harmonic transition-state theory on RPBE//rev-vdW-DF2 gives the reaction SiH3CH3* → SiH2CH3* + H* on Ni/Si-terminated NiSi(111) precovered with 5.2 CH3 per nm² (1.16 nm² cell) (remark: DFT didn't follow the whole path) a base-10 logarithm of the per-site reverse rate constant in s⁻¹ at 300 °C and unit coverages of 8.4.